Computed values

With DFT-PBEsol, we obtain for Ni-site Ge in Pt-Ni-Cu-Al compound PtNiCuAl3 in R3m (substituted fraction x = 1/4) an energy of substitution of -0.8 eV.
With DFT-PBEsol, we obtain for neutral antisite Al on the Ti sublattice in Ti-Ta-Co-Al compound TiTaCo3Al3 in P-4m2 (periodic cell with 32 atoms) a mean outward relaxation of the nearest neighbours around the defect of -0.010 angstrom and a maximum displacement of a host atom from its unrelaxed position of 0.057 angstrom.
With DFT-PBE, we obtain for a neutral Ge vacancy (site 1 of 2) in Ge2SiN4 in Cc (28-atom cell) a calculated widest DOS gap near the Fermi level E_F of 1.628 eV and a calculated E_LUMO − E_HOMO of 0.000 eV.
Calculations on neutral antisite In on the Al sublattice in indium gallium aluminum phosphide In3GaAl2P6 in P-4m2 (supercell size: 24 atoms, reference: pure elements) with r2SCAN+D3(BJ) (remark: doubtful: it includes the strain energy of another functional's geometry) yield a ΔE_f of 0.6 eV.
With DFT-PBEsol, we obtain for tr6-CaSi2 (11-20) (film 5.8 angstroms in thickness) a work function φ of 3.7 eV.
With r2SCAN+rVV10, we obtain for the (100) surface plane of potassium aluminum fluoride KAlF4 in I-4m2 (film 14.6 angstroms in thickness) an E_vac − E_VBM of 9.4 eV.
Calculations on wurtzite BeSe (11-20) (film 11.0 angstroms in thickness) with DFT (LDA) yield a conduction band minimum below the vacuum level of 3.2 eV.
With DFT-PBE, we obtain for In2Ga2PSb3 in Cm (remark: doubtful: it includes the strain energy of another functional's geometry) a formation enthalpy of -0.1 eV/atom.
Calculations on As substituting for Se (next to 3 Cd and 1 Mg) in MgCd2ZnSe4 in R3m (6.25% As) with DFT-HSE06 (remark: doubtful) yield a calculated widest DOS gap near the Fermi level E_F of 1.447 eV, a net μ_spin per cell of 0.000 μ_B and a maximum spin magnetic moment on a single atom of 0.000 μ_B.
With DFT (LDA), we obtain for the (010) surface plane of indium scandium nitride InSc2N3 in Immm (film 9.1 angstroms in thickness) a conduction band minimum below the vacuum level of 3.3 eV.
Calculations on β-tin Si in I4_1/amd with DFT-PBEsol (remark: doubtful: the k-mesh, or the interpolation on it, may be too coarse) yield a DOS within ~0.4 eV of E_F of 0.383 states/eV per atom.
Calculations on HgPBr in Cm with DFT (LDA) yield a calculated energy band gap of 0.0 eV.